MoCuAl4 (P4/mmm), V substituting for Mo, 1 in 4
functional: MACE-MPA-0 (machine-learned potential)
remark: doubtful: it relaxed to a cell whose proportions differ from the given one's by over 8%
energy of substitution: 0.20 eV